{"compound": "the gas-phase dissociation MoO2Cl(NEt2) → MoOCl(NEt2) + O", "method": "B2GP-PLYP-D3(BJ)//ωB97X-D3(BJ)", "remark": "not checked against measurements; a ground state's spin is unsure", "bond dissociation energy at 0 K [eV]": 6.90}
{"compound": "the gas-phase dissociation Ga(CF3) → Ga + CF3", "method": "r2SCAN-D4//ωB97X-D3(BJ)", "remark": "not checked against measurements", "bond dissociation energy at 0 K [eV]": 2.58}
{"compound": "the gas-phase dissociation MoSCl3 → MoSCl2 + Cl", "method": "CCSD(T)//ωB97X-D3(BJ)", "remark": "not checked against measurements; some of this molecule's thresholds have a large triples correction", "bond dissociation energy at 0 K [eV]": 3.36}
{"compound": "reaction Ni(CO)₂(PH₃)(g) → Ni(CO)(PH₃)(g) + CO(g)", "method": "PBE0-D3(BJ)//ωB97X-D3(BJ)", "remark": "not checked against measurements", "bond dissociation energy at 0 K [eV]": 1.57}
{"compound": "the gas-phase dissociation CBr → C + Br", "method": "PBE0-D3(BJ)//ωB97X-D3(BJ)", "remark": "not checked against measurements", "bond dissociation energy at 0 K [eV]": 3.57}
{"compound": "TaF₃Cl → TaF₂Cl + F (gas phase)", "method": "PBE0-D3(BJ)//ωB97X-D3(BJ)", "remark": "not checked against measurements", "bond dissociation energy at 0 K [eV]": 5.76}
{"compound": "gas-phase dissociation Ti(NCO)(OMe)3 → Ti(NCO)(OMe)2 + OCH3", "method": "ωB97M-V//ωB97X-D3(BJ)", "remark": "not checked against measurements", "bond dissociation energy at 0 K [eV]": 3.85}
{"compound": "the gas-phase dissociation SiMe4 → SiMe3 + CH3", "method": "CCSD(T)//ωB97X-D3(BJ)", "remark": "not checked against measurements", "bond dissociation energy at 0 K [eV]": 3.93}
{"compound": "GaCl₃(PH₃) → GaCl₂(PH₃) + Cl (gas phase)", "method": "B2GP-PLYP-D3(BJ)//ωB97X-D3(BJ)", "remark": "not checked against measurements", "bond dissociation energy at 0 K [eV]": 4.36}
{"compound": "gas-phase dissociation Te(tBu)F → Te(tBu) + F", "method": "B2GP-PLYP-D3(BJ)//ωB97X-D3(BJ)", "remark": "not checked against measurements", "bond dissociation energy at 0 K [eV]": 3.56}
{"compound": "the gas-phase dissociation NbO(OMe)2 → NbO(OMe) + OCH3", "method": "CCSD(T)//ωB97X-D3(BJ)", "remark": "not checked against measurements; some of this molecule's thresholds have a large triples correction", "bond dissociation energy at 0 K [eV]": 5.03}
{"compound": "gas-phase dissociation SiH2(nBu) → SiH2 + nBu", "method": "ωB97M-V//ωB97X-D3(BJ)", "remark": "not checked against measurements", "bond dissociation energy at 0 K [eV]": 2.50}
{"compound": "the gas-phase dissociation ScCp3 → ScCp2 + Cp", "method": "r2SCAN-D4//ωB97X-D3(BJ)", "remark": "not checked against measurements", "bond dissociation energy at 0 K [eV]": 2.93}
{"compound": "gas-phase dissociation GeMe3(NH2) → GeMe2(NH2) + CH3", "method": "B2GP-PLYP-D3(BJ)//ωB97X-D3(BJ)", "remark": "not checked against measurements", "bond dissociation energy at 0 K [eV]": 3.28}
{"compound": "gas-phase dissociation Ru(CO)3(py) → Ru(CO)2(py) + CO", "system": "py: pyridine", "method": "PBE0-D3(BJ)//ωB97X-D3(BJ)", "remark": "not checked against measurements", "bond dissociation energy at 0 K [eV]": 1.82}
{"compound": "VO(NH₂)₃ → V(NH₂)₃ + O (gas phase)", "method": "ωB97M-V//ωB97X-D3(BJ)", "remark": "not checked against measurements; unsure, as CCSD(T) disagrees", "bond dissociation energy at 0 K [eV]": 5.90}